Simulation summary

r²SCAN+rVV10 predicts that orthorhombic Ti2PS10 in P21212 has a stiffness coefficient c44 of 5.4 GPa, a stiffness coefficient c55 of 14.1 GPa and a stiffness coefficient c66 of 11.1 GPa. r2SCAN gives monoclinic AgCu2O2(SO4)2 in C2/m a magnetization of 0.066 T and a spin polarization at the Fermi level of -99 %. HSE06 gives monoclinic ordered K0.5Li0.5PO3 in C2/c a calculated direct gap Eg^dir of 7.31 eV and a calculated E_gap with SO coupling of 7.31 eV. r²SCAN+U predicts that monoclinic SrCr2O4 in P21/m has an electron effective mass mn* (density of states) of 3.0 m_0, an electron effective density of states (Nc) at 300 K of 1.3e+20 cm⁻³, a splitting between the lowest CB and the next like-spin CB of 0.12 eV, a hole eff. mass of 4.5 m_0, a mdh* of 5.3 m_0 and an effective density of states in the valence band at 300 K of 3.1e+20 cm⁻³.